crystal; symmetry; system; method; remark; result
MAX-phase AlTi2N; -; uniaxially strained by -1% along [1-100]; DFT (PBEsol); without LO-TO splitting; ω_max(Γ) 629 cm-1
Mo3Zr3N4; R32; -; r2SCAN meta-GGA; -; V/N 12.7 Å^3/atom
TiSi3C4; P-4m2; -; HSE06 hybrid DFT; -; theoretical Eg (direct) 2.246 eV
In4GaPAs4; Imm2; -2.4% uniaxial strain along [010], other dimensions held; r2SCAN meta-GGA; -; "total energy per atom referenced to zero strain 5.601 meV/atom; uniaxial normal stress (compression negative) -2.854 GPa"